Simulation summary

At the r²SCAN level, a W dopant on a Ti site (W_Ti) in Al₆MoTi (P4/mmm) (-1.2% biaxial strain in the (001) plane, 1/4 doping) (remark: doubtful: it includes the strain energy of another functional's geometry) shows a substitution energy of 1.07 eV. According to MACE-MPA-0 (machine-learned potential), a C dopant on a N site (C_N) (next to 1 Al and 3 In) in Al₂InN₃ (P6₃mc) (1/18 substitution) has a substitution energy of 2.81 eV. According to DFT-LDA, a Bi dopant on a Te site (Bi_Te) (4-fold site) in AlNaTe₂ (Amm2) (1/18 substitution) (remark: doubtful: it includes the strain energy of another functional's geometry) has a substitution energy of 1.14 eV. According to MACE-MPA-0+D3(BJ) (machine-learned potential), a Br dopant on a Cl site (Br_Cl) in cubic strontium chloride (1/16 substitution) has a substitution energy of 0.52 eV. At the MACE-MPA-0+D3(BJ) (machine-learned potential) level, a Ga dopant on a Ge site (Ga_Ge) in MgGeP₂ (magnesium germanium phosphide) (Pna2₁) (1/8 substitution) shows a substitution energy of -0.45 eV. At the PET-OMat-S+D3(BJ) (machine-learned potential) level, an In dopant on a Si site (In_Si) (site 3 of 3) in HfSiC₂ (P3m1) (1/9 substitution) shows a substitution energy of 2.03 eV. According to SevenNet-l3i5 (machine-learned potential), a B dopant on a C site (B_C) (site 4 of 5) in ZrHfAl₄C₅ (R3m) (1/15 substitution) has a substitution energy of 1.44 eV. At the GGA-PBEsol level, an As dopant on a P site (As_P) in TaPO₅ (C2/c) (1/4 substitution) shows a substitution energy of 4.14 eV. According to r²SCAN, Ta substituting for W in WO3 (Im-3) (1 in 8) (remark: doubtful: it includes the strain energy of another functional's geometry) has a substitution energy of -0.83 eV. According to r²SCAN+rVV10, As substituting for Te (site 1 of 4) in BiSbSeTe2 (Cm) (1 in 12) (remark: doubtful: it includes the strain energy of another functional's geometry) has a substitution energy of 0.80 eV. At the GGA-PBEsol level, a Si dopant on an Al site (Si_Al) in Al₂PSb (P4̄m2) (1/16 substitution) shows a substitution energy of 1.42 eV. According to SevenNet-0 (machine-learned potential), a P dopant on a C site (P_C) (next to 3 Hf and 3 Ti) in TiHf₃C₄ (R3̄m) (1/16 substitution) has a substitution energy of -0.35 eV. At the r²SCAN+D3(BJ) level, Cl substituting for S in defect chalcopyrite ZnGa2S4 (I-4) (1 in 20) (remark: doubtful: it includes the strain energy of another functional's geometry) shows a substitution energy of 1.42 eV. At the GGA-PBEsol level, a Hf dopant on a Ta site (Hf_Ta) in MoTa (Pm3̄m) (1/16 substitution) shows a substitution energy of 0.46 eV. According to GGA-PBE, a substitutional W impurity (W_Mo) in Mo (molybdenum) (Im3̄m) (1/32 substitution) has a substitution energy of -0.01 eV. At the GGA-PBEsol level, a Sr dopant on a Ba site (Sr_Ba) in Ba₃P (P3̄1m) (1/18 substitution) shows a substitution energy of 0.01 eV. According to GGA-PBE, B substituting for Si in 3C-SiC (F-43m) (1 in 27) (remark: doubtful: it includes the strain energy of another functional's geometry) has a substitution energy of 2.40 eV. According to SevenNet-0 (machine-learned potential), an Al dopant on an In site (Al_In) in ZB indium arsenide (1/16 substitution) has a substitution energy of -0.56 eV. According to PET-OMat-S (machine-learned potential), a Cd dopant on an Al site (Cd_Al) in ZnAl₃ (Pm3̄m) (1/24 substitution) has a substitution energy of 0.39 eV. At the rev-vdW-DF2 level, a P dopant on a Te site (P_Te) in MoSeTe (P3̄m1) (at a (0001) biaxial strain of +1.2% (ordered structure's axes), site fraction 1/8) shows a substitution energy of 0.39 eV. At the GGA-PBEsol level, an Au dopant on a Cd site (Au_Cd) in CdIn₂Se₄ (cadmium indium selenide) (P4̄2m) (1/4 substitution) shows a substitution energy of 1.98 eV. At the r²SCAN level, C substituting for N in Zr2N (P42/mnm) (1 in 8) shows a substitution energy of 1.97 eV. According to PET-OMat-S+D3(BJ) (machine-learned potential), a Cl dopant on a S site (Cl_S) in ZnCdSSe (Pmm2) (1/8 substitution) has a substitution energy of 0.19 eV. At the PET-OMat-S (machine-learned potential) level, Pd substituting for Au in A15 Zr3Au (Pm-3n) (1 in 8) shows a substitution energy of 0.22 eV.